Simulation summary

Within DFT (PBEsol), the (11-20) surface plane of VHfN2 (P-6m2) (4.4 Å thick film) is found to have an average DOS within approximately ±0.2 eV of the Fermi level of 0.807 states/eV per atom.